Calculated properties

PBEsol gives AlAsO4 (space group F-43m) a G_VRH of 30.85 GPa, an E_Hill of 84.51 GPa, a second-order elastic constant C11 of 129.4 GPa, a second-order elastic constant C12 of 97.39 GPa, a second-order elastic constant C44 of 47.74 GPa and a VRH Poisson's ratio of 0.370.
SevenNet-0 (machine-learned potential) predicts that gold indium oxide (AuInO2) (space group R-3m) has a G_VRH of 19.89 GPa, an E_Hill of 56.19 GPa, a second-order elastic constant C11 of 137.1 GPa, a second-order elastic constant C12 of 72.48 GPa, a second-order elastic constant C13 of 85.73 GPa and a second-order elastic constant C33 of 240.5 GPa.
PBEsol gives NaLiTeO4 (space group I-4) a G_VRH of 7.46 GPa, an E_Hill of 20.48 GPa, a second-order elastic constant C11 of 42.66 GPa, a second-order elastic constant C12 of 25.65 GPa and a second-order elastic constant C13 of 24.28 GPa.
PET-OMAD-S (machine-learned potential) gives the Zr-Cu-Sn compound ZrCuSn (space group P63mc) a G_VRH of 64.42 GPa, an E_Hill of 161.7 GPa, a second-order elastic constant C11 of 202.5 GPa, a second-order elastic constant C12 of 84.45 GPa, a second-order elastic constant C13 of 68.58 GPa and a second-order elastic constant C33 of 153.9 GPa.
PBEsol gives CdHg3Se2Te2 (space group Cmm2) a G_VRH of 13.59 GPa, an E_Hill of 37.09 GPa, a VRH Poisson's ratio of 0.365, a polycrystalline longitudinal elastic wave velocity v_l of 2.929 km s⁻¹, a polycrystalline shear wave velocity of 1.352 km s⁻¹ and a Debye temperature Θ_D from the average sound velocity of 143.6 K.
PET-OMat-S (machine-learned potential) predicts that the Ta-Nb-Mo compound TaNbMo4 (space group P-3m1) has a G_VRH of 84.48 GPa, an E_Hill of 225.6 GPa, a second-order elastic constant C11 of 339.2 GPa, a second-order elastic constant C12 of 169.7 GPa, a second-order elastic constant C13 of 183.6 GPa and a second-order elastic constant C33 of 305.5 GPa.
SevenNet-0 (machine-learned potential) gives the Cr-Al-Ga compound CrAl3Ga (space group R-3m) a G_VRH of 49.36 GPa, an E_Hill of 129.1 GPa, a largest normal-mode wavenumber at the simulation cell's Brillouin-zone center of 429.2 cm^-1, a VRH Poisson's ratio of 0.308, a polycrystalline longitudinal elastic wave velocity v_l of 6.860 km s⁻¹ and a polycrystalline shear wave velocity of 3.616 km s⁻¹.
PBEsol predicts that lanthanum iron fluoride (LaFeF6) (space group Fm-3m) has a G_VRH of 28.60 GPa, an E_Hill of 76.65 GPa, a second-order elastic constant C11 of 197.1 GPa, a second-order elastic constant C12 of 21.16 GPa, a second-order elastic constant C44 of 10.26 GPa and a max. atomic spin moment m_s of 4.062 μ_B.
PBEsol gives indium gallium aluminum oxide (InGaAl2O6) (space group R-3) a G_VRH of 90.94 GPa, an E_Hill of 231.9 GPa, a second-order elastic constant C11 of 372.2 GPa, a second-order elastic constant C12 of 128.3 GPa and a second-order elastic constant C13 of 74.96 GPa.
MACE-MPA-0 (machine-learned potential) predicts that calcium zinc tin nitride (Ca2ZnSnN) (space group P4/mmm) has a G_VRH of 41.81 GPa, an E_Hill of 101.7 GPa, a second-order elastic constant C11 of 93.20 GPa, a second-order elastic constant C12 of 23.01 GPa, a second-order elastic constant C13 of 39.58 GPa and a second-order elastic constant C33 of 179.4 GPa.
PET-OMat-S (machine-learned potential) predicts that RbAuTeSe2 (space group C2/c) has a G_VRH of 6.31 GPa, an E_Hill of 16.00 GPa, a largest normal-mode wavenumber at the simulation cell's Brillouin-zone center of 219.5 cm^-1, a VRH Poisson's ratio of 0.269, a polycrystalline longitudinal elastic wave velocity v_l of 1.889 km s⁻¹ and a polycrystalline shear wave velocity of 1.063 km s⁻¹.
PET-OMat-S (machine-learned potential) gives LiGa3As2Te2 (space group P-4m2) a G_VRH of 20.23 GPa, an E_Hill of 51.78 GPa, a second-order elastic constant C11 of 83.99 GPa, a second-order elastic constant C12 of 12.67 GPa, a second-order elastic constant C13 of 25.68 GPa and a second-order elastic constant C33 of 58.01 GPa.
PET-OMat-S (machine-learned potential) predicts that La2YFeRu2Si6 (space group C2) has a G_VRH of 37.36 GPa, an E_Hill of 101.0 GPa, a largest normal-mode wavenumber at the simulation cell's Brillouin-zone center of 380.4 cm^-1, an energy of mixing ΔE_mix (reference states: La2YFe3Si6 and La2YRu3Si6, both in space group C2/m) of -3.658 meV/atom, a VRH Poisson's ratio of 0.352 and a polycrystalline longitudinal elastic wave velocity v_l of 5.256 km s⁻¹.
MACE-MPA-0 (machine-learned potential) gives barium ruthenium zinc oxide (Ba2RuZnO6) (space group Fm-3m) (remark: not the ground state) a G_VRH of 48.26 GPa, an E_Hill of 127.4 GPa, a VRH Poisson's ratio of 0.320, a polycrystalline longitudinal elastic wave velocity v_l of 5.303 km s⁻¹, a polycrystalline shear wave velocity of 2.728 km s⁻¹ and a Debye temperature Θ_D from the average sound velocity of 379.6 K.
MACE-MPA-0 (machine-learned potential) gives Mg3Y6CuNi2 (space group Cmmm) a G_VRH of 24.61 GPa, an E_Hill of 63.60 GPa, a largest normal-mode wavenumber at the simulation cell's Brillouin-zone center of 204.3 cm^-1, an energy of mixing ΔE_mix (reference states: MgY2Cu and MgY2Ni, both in space group P4/mmm) of -0.968 meV/atom, a VRH Poisson's ratio of 0.292 and a polycrystalline longitudinal elastic wave velocity v_l of 4.276 km s⁻¹.
SevenNet-0 (machine-learned potential) gives Ta2Ti2GeSi (space group P4mm) a G_VRH of 44.55 GPa, an E_Hill of 123.7 GPa, a second-order elastic constant C11 of 207.5 GPa, a second-order elastic constant C12 of 183.2 GPa, a second-order elastic constant C13 of 148.9 GPa and a second-order elastic constant C33 of 296.5 GPa.